Within r2SCAN+U, Ba<sub>24</sub>NiV<sub>7</sub>O<sub>40</sub> in I-4m2, #119 is found to have a formation energy of -2.9 eV/atom.
BaHgSe<sub>2</sub>(011) surface in Pmc2<sub>1</sub>, #26 was studied in r2SCAN+rVV10, where its surface energy equals 0.6 J/m2.
Co<sub>2</sub>GaGe<sub>2</sub> in P-3m1, #164 was studied in r2SCAN, where its formation energy equals -0.1 eV/atom.
Within r2SCAN, Ni<sub>3</sub>Pd<sub>4</sub>(001) surface in C2/m, #12 is found to have a work function of 4.7 eV.
CrP<sub>2</sub>O<sub>7</sub> in P2<sub>1</sub>, #4 was studied in r2SCAN+U+rVV10, where its largest atomic moment equals 1.75 μB, its magnetisation equals 0.19 T and its lead of parallel spins over the best other order equals 5 meV per magnetic atom.
NiAs-type cobalt monoantimonide(20-21) surface (differently terminated) was studied in r2SCAN+rVV10, where its surface energy equals 1.6 J/m2.
The (10-12) surface of Ta2V3Si in P63/mmc was studied in PBEsol, where its surface energy equals 3.0 J/m2.
Within r2SCAN, the (310) facet of coldwellite (Pd<sub>3</sub>Ag<sub>2</sub>S) is found to have a surface energy of 0.9 J/m2.
Y<sub>2</sub>Fe<sub>2</sub>Si<sub>2</sub>B in C2/m, #12 was studied in r2SCAN, where its shear modulus equals 76 GPa and its Young's modulus equals 181 GPa.
Within r2SCAN, SrInReO<sub>6</sub> in P-31c, #163 is found to have a volume of 15 Å³/atom.
Within r2SCAN, Er<sub>2</sub>FeCo<sub>2</sub> in Cmce, #64 (remark: 4f levels left out) is found to have a calculated band gap of 0.0 eV.
Y<sub>4</sub>Ge<sub>3</sub> in I-43d, #220 was studied in PBEsol, where its volume equals 24 Å³/atom.